Co2AlSi2 (space group P-3m1), double counting: fixed, bands: r2scan, kelvin: 600 by r2SCAN+DMFT at 600 K with a fixed double counting, paramagnetic => DMFT gap in the paramagnetic phase 0.0 eV, DFT+DMFT mass enhancement factor 1.18, Sommerfeld coefficient γ per formula unit from DMFT 3.5 mJ/(mol K²), largest screened local moment along one axis from paramagnetic DMFT 0.05 μ_B, largest DMFT instantaneous local moment m$_{inst}$ along the spin quantisation axis 1.25 μ_B
MnCr$_{2}$C (space group Pnma), double counting: fixed, bands: pbesol, kelvin: 600 by PBEsol+DMFT at 600 K with a fixed double counting, paramagnetic => DMFT gap in the paramagnetic phase 0.0 eV, DFT+DMFT mass enhancement factor 1.85, Sommerfeld coefficient γ per formula unit from DMFT 22.4 mJ/(mol K²), DMFT local moment m$_{loc}$ on long timescales 1.09 μ_B, DMFT local moment μ$_{loc}$ (instantaneous) 2.29 μ_B